First-principles data

The etch step (*O)2Si(OH)2 + H2O(g) → (*O)Si(OH)3 + *OH (H2O breaking the Si-O back bond, with a neighbouring group of the surface as the proton's relay) on amorphous SiO2 surface with an OH density of 4.1 nm⁻² (reactant-state bonds at one Si centre: r(Si–O) = 1.60/1.63/1.64/1.64 Å, cell area = 1.45 nm²) was studied in ωB97M-V//r2SCAN+rVV10 with a CCSD(T) cluster correction (remark: not checked against measurements; one patch of a glass that a learned potential made; one site of one small amorphous model; the surface is metastable, as it has a lower form), where its reactant adsorption energy before reaction (negative means binding) equals -0.62 eV and its reaction energy referenced to the separated reactants equals -0.14 eV. Within RPBE//r2SCAN+rVV10, the etch step (*Si)3SiH + Cl2(g) → (*Si)2SiHCl + *SiCl (Cl2 breaking the Si-Si back bond) on Si(111) with one H on each top Si atom (in-plane supercell area: 1.15 nm2) (remark: not checked against measurements) is found to have a reactant adsorption energy before reaction (negative means binding) of 0.14 eV and a reaction energy ΔE = E(product) − E(separated reactants), most favorable site found of 0.13 eV.